Calculated properties

alpha-cristobalite SiO<sub>2</sub> (101) surface carrying 4.9 × 10¹⁴ single silanols/cm², band of the bend of OH bonded to Si (one mode per cell) at the reacting site after the step O-HfCl3* + H2O → O-HfCl2(OH)* + HCl (earlier: HfCl4 binds at O-H and loses Cl as HCl), 1.6 nm² per periodic cell | r²SCAN+rVV10 (remark: such values missed their lab check in r2SCAN+rVV10; the product may have lower forms) | ω<sub>harm</sub>: 881 cm⁻¹